First-principles data

Stillinger-Weber (force field) run on rhombohedral Cd₃SSe₂ [R3] finished: average volume per atom = 26.7 Å^3/atom
DFT (PBE) run on tetragonal Ba₂Pd₄PAs₃ [P4mm], +1% (110) biaxial strain finished: perpendicular strain ε_⊥ along the (110) normal = -1.218 %
SevenNet-l3i5 (machine-learned potential) run on rhombohedral BiRuO₃ [R3c] finished: G_VRH = 39.62 GPa, Young's modulus (Voigt–Reuss–Hill average) = 108.5 GPa, c11 = 235.3 GPa, c12 = 165.5 GPa, c13 = 113.0 GPa, c33 = 124.8 GPa
DFT-LDA run on monoclinic WHf₂VO₈ [Pm], with the lattice vectors of WTi₂VO₈ finished: total magnetic moment per atom = 0.16 μ_B/atom
DFT (PBEsol) run on trigonal NbW₂CN₂ [P3m1] finished: cell length a = 2.901 angstrom, lattice constant c = 8.552 angstrom, crystallographic density D_x = 13.34 g/cm^3, mean nearest-neighbour distance = 2.173 angstrom
HSE06 hybrid DFT run on BP [P-6m2] finished: calculated band gap = 1.06 eV [lab value: BP (F-43m): band gap 2.0 eV (298 K)]
DFT (PBE) run on tetragonal Pb₃SnS₄ [P4/mmm] finished: incompressibility = 51 GPa
HSE06 hybrid DFT run on orthorhombic KYHf₂O₆ [Amm2] finished: calculated band gap = 5.68 eV
SCAN run on monoclinic Zn₄S₃O [Cm] finished: calculated smallest direct gap = 1.164 eV
DFT (PBE) run on monoclinic Zn₂HfSnN₄ [Pc], +1.5% strain along [010], no Poisson relaxation finished: mean nearest-neighbour distance = 2.079 angstrom, minimum first-shell coordination distance d_min of N = 2.066 angstrom, distance from nitrogen to the furthest atom in its first coordination sphere = 2.116 angstrom
PBE+D4 run on monoclinic MgZn₃S₄ [Pm], Pm ordering, 42% unlike pairs (remark: doubtful: it includes the strain energy of another functional's geometry) finished: relative energy vs. Pmn21 ordering = 5.710 meV atom⁻¹
DFT (PBEsol) run on tetragonal AgGa₂ [I4/mmm] finished: average volume per atom = 17.1 Å^3/atom
PBE0@PBE run on orthorhombic SnGeO₄ [Cmmm] finished: calculated band gap = 3.16 eV
DFT (PBEsol) run on Cu2GaAlO4 [C2/m] finished: calculated smallest direct gap = 1.554 eV
HSE06@PBE run on cubic zirconium(IV) oxide, pressure: 6 GPa finished: calculated band gap = 5.41 eV [lab value: ZrO2 (cubic fluorite, Fm-3m) at ambient pressure: band gap 5.8 eV (indirect)]
PBE+D3(BJ) run on trigonal NbMoSe₂Te₂ [P3m1] finished: average volume per atom = 22.7 Å^3/atom
DFT (PBE) run on Cs2AuBiI6 [P4/mmm] (remark: doubtful) finished: near-Fermi-level density of states (DOS, window half-width ≈ 0.2 eV) = 0.199 states/eV per atom
r2SCAN+rVV10 run on monoclinic Pd₄GeSi₃ [Pm] (remark: doubtful: it includes the strain energy of another functional's geometry) finished: formation energy = -0.50 eV atom⁻¹
DFT-LDA run on TaWS₄, atomically thin sheet, in-plane strain: +3%, biaxial finished: vacuum work function = 6.26 eV
PBEsol+SOC run on VMoSe₂Te₂, atomically thin sheet (remark: doubtful: it includes the strain energy of another functional's geometry) finished: formation energy = -0.44 eV atom⁻¹
DFT (PBE) run on Tl2Y2S3O [Pm], +2% biaxial strain in the (001) plane, other dimensions held (remark: doubtful) finished: average electron effective mass = 0.73 mₑ
HSE06@PBE run on Bi₂Sb₂Te₃Se₃, atomically thin sheet, in-plane strain: +1.6%, biaxial finished: ionization energy = 5.63 eV
EAM (force field) run on trigonal Fe₂CoNi [P3m1] (remark: without LO-TO splitting) finished: highest-frequency Γ mode without LO–TO splitting = 291 cm-1
WC run on B2 BePd [Pm3̄m] finished: calculated band gap = 0.00 eV